First-principles data

| compound | case | method | remark | result |
|---|---|---|---|---|
| monoclinic HfO2(-111) hydroxylated to 2.3 bridged and 2.3 terminal OH groups/nm² | C atom (bonded to H, 2 C and Hf; one of 10 alike) of intact adsorbed HfCp2Me2, θ = 0.76 nm⁻² | r2SCAN+rVV10 | - | C-H bond distance 1.08 angstrom; bonded C–C distance 1.41 angstrom; C-Hf bond distance 2.52 angstrom; vertical offset Δz from the highest non-H atom of the pre-adsorption surface 3.2 angstrom |
| OH-terminated α-cristobalite SiO2(101) bearing 4.9 single Si–OH groups per square nanometer | C atom (in a molecule with no bond to the surface; bonded to 3 H and C; C-C 1.52 Å) of intact adsorbed Zr(NEtMe)4, θ = 0.61 nm⁻² | r2SCAN+rVV10 | at best metastable, as a reacted form is lower | C-H bond distance 1.09 angstrom; vertical offset Δz from the highest non-H atom of the pre-adsorption surface 5.5 angstrom |